Computed values

clean W(110), reaction C2H5O* + H2 → EtOH + H* at a full inhibitor layer of ethanol (bound by EtOH → C2H5O* + ½ H2; 6.7 per nm²), 1.48 nm² periodic slab, gas held at 10 Pa by transition-state theory on r²SCAN+rVV10 (remark: this method missed its lab check on layers' densities and losses; a barrierless path may exist; the saddle may be that of another motion) → log10(k_−1/s⁻¹) for the reverse step at 250 °C 10.7, log10 of the reactive sticking coefficient at 250 °C -6.4
clean Cu(111), reaction [C5H7O2]* + Hf(NMe2)4 → NMe2* + [C5H7O2]Hf(NMe2)3* (Hf(NMe2)4 = tetrakis(dimethylamido)hafnium) at a full inhibitor layer of acetylacetone (enol) (bound by Hacac → C5H7O2* + ½ H2; 2.7 per nm²), 1.48 nm² periodic slab, gas held at 10 Pa by transition-state theory on rev-vdW-DF2//r²SCAN+rVV10 (remark: not checked against measurements; a product has no bond to the surface, and might desorb; an unconfirmed saddle; with estimated vibrations) → log10(k_−1/s⁻¹) for the reverse step at 250 °C 0.9
clean Mo(110), reaction [C6H5N]H* + MoOF4 → [C6H5N]MoOF3* + HF at a full inhibitor layer of aniline (bound by aniline → C6H6N* + ½ H2; 2.6 per nm²), 1.54 nm² periodic slab, gas held at 10 Pa by transition-state theory on optB88-vdW//r²SCAN+rVV10 (remark: not checked against measurements; each molecule is taken to wait as the bound ion; with estimated vibrations) → log10(k_−1/s⁻¹) for the reverse step at 400 °C 3.5, Arrhenius activation energy for product desorption into the gas phase at 400 °C 0.54 eV, log10 k_des (k_des in s⁻¹) for the gaseous product at 400 °C 11.4, log10 of the reactive sticking coefficient at 400 °C -7.0
bare (100) face of TiN, reaction [C4H9S]* + W(CO)6 → [C4H9S]W(CO)5* + CO at a full inhibitor layer of butanethiol (bound by BuSH → C4H9S* + ½ H2; 5.6 per nm²), less one molecule per cell,, 1.78 nm² periodic slab, gas held at 10 Pa by transition-state theory on rev-vdW-DF2//r²SCAN+rVV10 (remark: not checked against measurements; a higher saddle may lie on the way; an unconfirmed saddle; other bonds change too; the reference layer relaxed to a lower form; with estimated vibrations) → log10(k_−1/s⁻¹) for the reverse step at 250 °C 4.9
amorphous HfO2 with 6.7×10¹⁴ OH/cm², reaction [C4H9O3P]H* + Hf(NEtMe)4 → [C4H9O3P]Hf(NEtMe)3* + HNEtMe (Hf(NEtMe)4 = tetrakis(ethylmethylamido)hafnium) at a full inhibitor layer of butylphosphonic acid (bound by BuPO3H2 + OH* → PC4H10O3* + H2O; 3.3 per nm²), less one molecule per cell,, 1.19 nm² periodic slab, gas held at 10 Pa by transition-state theory on ωB97M-V//r²SCAN+rVV10 (remark: not checked against measurements; an unconfirmed saddle; one patch of a glass that a learned potential made; other bonds change too; with estimated vibrations) → log10(k_−1/s⁻¹) for the reverse step at 250 °C 7.5
clean Ru(0001), reaction MoO2Cl2 → MoOCl2* + O* at a full inhibitor layer of trimethoxy(propyl)silane (bound by Si(nPr)(OMe)3 → SiC6H15O3* + ½ H2; 1.9 per nm²), 1.57 nm² periodic slab, gas held at 10 Pa by transition-state theory on r²SCAN+rVV10 (remark: not checked against measurements; from a constrained structure, not a true saddle; the inhibitors move aside, over an unknown barrier; the top may be a constrained point on the way into the layer; with estimated vibrations) → log10(k_−1/s⁻¹) for the reverse step at 400 °C 1.7
amorphous Si3N4 surface with 4.3 NH2 nm⁻² and 4.3 NH nm⁻², reaction C4H11N* → C4H8 + H2N* + H* at a full inhibitor layer of butylamine (bound by BuNH2 → C4H11N*; 1.7 per nm²), cell footprint 1.16 nm² by transition-state theory on rev-vdW-DF2//r²SCAN+rVV10 (remark: r2SCAN+rVV10 missed its lab check on layers' densities and losses; its edge-sharing tetrahedra may be unusually reactive; one patch of a glass that a learned potential made; other bonds change too; the slab has a lower form) → log10(k_−1/s⁻¹) for the reverse step at 250 °C -6.0, Arrhenius activation energy for product desorption into the gas phase at 250 °C 0.33 eV, log10 k_des (k_des in s⁻¹) for the gaseous product at 250 °C 12.9